DFT results

We ran r²SCAN on r²SCAN+rVV10 geometries on the reaction Ta-N + NH3 → Ta-NH2 + H-N of one molecule with one Ta-N bond in amorphous phase of Ta₃N₅ (single reaction site picked for a low TS: breaking bond 1.97 Å, first shell of attacked Ta 5 N, first shell of leaving N 3 Ta, angles to the bond at leaving atom 100° and 135°) (remark: not checked against measurements; a learned potential made the glass; other bonds change too; the search is unsure in glasses with a metal) and found that its energy of the pre-reaction complex relative to the gas-phase molecule and the bare glass is 0.21 eV.